Al1 As1 H1 Na1 in P6_3mc by r2SCAN meta-GGA => electron mass (in the ab plane) 0.29 m_e, electron mass (along c) 0.62 m_e
Fr1 H1 Se1 in I4/m by r2SCAN+rVV10 => electron mass (in the ab plane) 0.26 m_e, electron mass (along c) 0.28 m_e
BaVF7 in P21/m by r2SCAN meta-GGA => electron mass (at 6° from c) 20 m_e
F1 Te1 Y1 in P4/nmm by r2SCAN meta-GGA => electron mass (in the ab plane) 0.24 m_e, electron mass (along c) 22 m_e
C10H12Cl2CuN4O2 in P-1 by r2SCAN+rVV10 => electron mass (at 17° from a) 12 m_e, electron mass (at 18° from b) 14 m_e, electron mass (at 19° from the normal to the ab plane) 22 m_e
Cu1 Sn1 Te3 Y1 in Cmcm by r2SCAN+rVV10 => electron mass (along b) 0.34 m_e, electron mass (along a) 0.40 m_e, electron mass (along c) 0.49 m_e
Ba1 F5 Pd1 in C2/c by r2SCAN meta-GGA => electron mass (along c) 0.32 m_e, electron mass (along b) 26 m_e, electron mass (normal to the bc plane) 50 m_e
Co1 Ge1 Mg1 O4 in Imma by r2SCAN+U => electron mass (along a) 0.33 m_e, electron mass (along c) 0.39 m_e, electron mass (along b) 0.41 m_e
BaHf(AsO4)2 in P-3 by r2SCAN meta-GGA => electron mass (in the ab plane) 0.48 m_e, electron mass (along c) 0.56 m_e
F7 K2 Rb1 Zr1 in Cm by r2SCAN meta-GGA => electron mass (along c) 0.80 m_e, electron mass (along b) 0.85 m_e, electron mass (normal to the bc plane) 0.94 m_e
As2 Hf1 K2 O8 in P-3 by r2SCAN meta-GGA => electron mass (in the ab plane) 0.51 m_e, electron mass (along c) 0.58 m_e
TbHP4O12 in P21/c by r2SCAN meta-GGA => electron mass (at 6° from c) 0.58 m_e, electron mass (across that direction) 0.55 m_e